{"formula": "ZrSb", "sg": "Cmcm", "case": "(010) surface, 15.6 Å film", "xc": "HISS", "DOS near E_F (about ±0.2 eV) [states/eV per atom]": 0.504}
{"formula": "AlPt5 (100) surface", "sg": "C2/m, No. 12", "case": "thickness t = 17.2 Å", "xc": "HISS", "DOS near E_F (about ±0.2 eV) [states/eV per atom]": 0.514}
{"formula": "Al4Ni3Rh", "sg": "P4/mmm, No. 123", "xc": "HSE06", "DOS near E_F (about ±0.2 eV) [states/eV per atom]": 0.232}
{"formula": "UPTe (100) surface", "sg": "I4/mmm, No. 139", "case": "thickness t = 6.0 Å", "xc": "PBEsol", "DOS near E_F (about ±0.2 eV) [states/eV per atom]": 2.145, "spin polarization near E_F [%]": 94.91, "highest spin magnetic moment among all atomic sites [μB]": 1.855}
{"formula": "NbVO4 (100) surface", "sg": "P-42_1m, No. 113", "case": "thickness t = 7.0 Å", "xc": "PBEsol", "DOS near E_F (about ±0.2 eV) [states/eV per atom]": 0.486, "spin polarization near E_F [%]": 87.83, "highest spin magnetic moment among all atomic sites [μB]": 1.312}
{"formula": "RhPtGe2", "sg": "Pmn21", "case": "(010) surface, 16.6 Å film", "xc": "r2SCAN+SOC", "DOS near E_F (about ±0.2 eV) [states/eV per atom]": 0.390}
{"formula": "Pd3AuSb8", "sg": "R-3", "case": "(0001) surface, 3.8 Å film", "xc": "optB88-vdW", "DOS near E_F (about ±0.2 eV) [states/eV per atom]": 0.400}
{"formula": "TaFeB4", "sg": "P6/mmm", "case": "(11-20) surface, 7.7 Å film", "xc": "r2SCAN+rVV10", "remark": "doubtful: the cells may be in different spin or electronic states, so their differences needn't come from the stated change", "DOS near E_F (about ±0.2 eV) [states/eV per atom]": 0.323}